- surface reaction Me-amd(ads) + NH3(ads) → HMe-amd(ads) + NH2(ads) on Ru(10-11), HMe-amd: N,N'-dimethylacetamidine, Me-amd: N,N'-dimethylacetamidinate: harmonic transition-state theory on RPBE//rev-vdW-DF2 (remark: the barrier may be too low, as DFT didn't follow the whole path) log10 of the site-normalized forward rate constant in s⁻¹ at unit coverages, 200 °C 1.2, log10 of the site-normalized forward rate constant in s⁻¹ at unit coverages, 300 °C 2.9, log10 of the site-normalized forward rate constant in s⁻¹ at unit coverages, 400 °C 4.1, log10 of the backward rate constant in site⁻¹ s⁻¹ at 300 °C and unit coverages 5.4
- reaction SiCl* → Cl* + Si* on Sc/Si-terminated ScSi(010) (axes c < a < b): r²SCAN+rVV10//rev-vdW-DF2 (remark: not checked against measurements; a bond is so stretched that an adsorbate may be little more than its pieces; the program warned about an electronic state) ΔEr (each adsorbed species calculated separately) -1.39 eV
- amorphous HfO2 surface with an OH density of 6.7 nm⁻², reaction [C5HF6O2]* + HfCp(NMe2)3 → NMe2* + [C5HF6O2]Hf(C5H5)(NMe2)2* (HfCp(NMe2)3 = (cyclopentadienyl)tris(dimethylamido)hafnium) at a full inhibitor layer of hexafluoroacetylacetone (enol) (bound by Hhfac + OH* → C5HO2F6* + H2O; 2.5 per nm²), less one molecule per cell,, in-plane cell area 1.19 nm²: rev-vdW-DF2//r²SCAN+rVV10 (remark: not checked against measurements; from a constrained structure, not a true saddle; one patch of a glass that a learned potential made; the reference layer relaxed to a lower form) saddle-point energy relative to the isolated reactants 1.32 eV, activation barrier from the adsorbed state 2.14 eV
- quartz (silicon(IV) oxide) (P3221), complex of a B-for-Si substitution and a P-for-Si substitution, charge +1, spin 1/2, about C1 symmetry, nucleus: Si with 4 O at 1.59 to 1.67 Å, 1.67 Å from the atom with the most spin: hybrid DFT (HSE06) (remark: the isotropic part lacks core polarization) isotropic hyperfine constant a(²⁹Si) 18.4 MHz, anisotropic part b of the silicon-29 hyperfine interaction (where A∥ = a + 2b) -0.66 MHz
- diamond cubic Si (Fd-3m), As on Si's site next to a vacancy of Si, in the lowest form on its migration path: DD-r²SCAN (remark: a rival form or path lies close; the same calculation in r2SCAN missed its lab check) relaxation volume in charge state 0 -13.8 Å3
- oxygen interstitial impurity at the Σ75 asymmetric boundary in bcc molybdenum ((3 -4 0)/(2 -11 10), 52.2° misorientation), site at rank 11 of 142 in descending stability according to a machine-learned interatomic potential, solute atoms per area 0.67 nm⁻²: PBEsol + Landauer transport (remark: the same calculation in r2SCAN missed its lab check on pure metals' clean boundaries) solute-induced increase in specific grain boundary resistance 0.056 fΩ m², RA product 0.962 fΩ m², 1 − T̄ for electrons incident from the (3 -4 0) grain (T̄ = mean transmission probability) 54.2 %, 1 − T̄ for electrons incident from the (2 -11 10) grain (T̄ = mean transmission probability) 53.6 %, conductance per area from the Landauer formula 0.5604 ×10¹⁵ S/m²
- the gas-phase dissociative ionization e⁻ + AgCp → Ag⁺ + Cp + 2 e⁻: B2GP-PLYP-D3(BJ)//ωB97X-D3(BJ) (remark: not checked against measurements) 0 K thermochemical threshold energy 9.17 eV
- gaseous CF2I2, name: difluorodiiodomethane: ωB97M-V//ωB97X-D3(BJ) ΔE for cation relaxation from the neutral equilibrium structure to a rearranged structure -0.32 eV, energy of the relaxed anion relative to the anion at the neutral geometry -0.96 eV